Computed values

HSE06 on r²SCAN+rVV10 geometries run on free-standing (001) slab of tetragonal (P42/nmc) HfO2 with 6 cation layers, Miller indices referred to a 3.6 × 3.6 × 5.2 Å cell, 2 H2O adsorbed per 25 Å² surface cell on each side (remark: the same calculation in r2SCAN+rVV10 missed its lab check; the film left that phase as it relaxed, and what it became depends on the search) finished: total-energy change on adsorption per H2O added to the pristine slab (negative if stabilizing) = -1.366 eV
r²SCAN+rVV10 run on free-standing (110) slab of tetragonal (P42/nmc) Hf0.5Zr0.5O2 with 2 cation layers, indexed with a = 3.6 Å, b = 3.6 Å, c = 5.2 Å, Hf and Zr on alternating planes, each surface with 2 × (2 F in place of one O) per 26 Å² (remark: not checked against measurements; the film left that phase as it relaxed, and what it became depends on the search; the bare film was held to its symmetry) finished: oxygen-to-fluorine substitution energy of the bare film per O replaced by 2 F (reactant HF, byproduct H2O, negative if favorable) = -3.898 eV
PBEsol on r²SCAN+rVV10 geometries run on free-standing (011) slab of polar orthorhombic (Pca21) ZrO2 with 6 cation layers, P ∥ c, 3 H2O(ads) per face and 1 H⁺ transferred (+ face → − face) per 38 Å² cell (remark: not checked against measurements; rough, as the bare film leaves this phase) finished: ΔE_ads per cell for H2O on the clean film (negative for exothermic adsorption) = -6.280 eV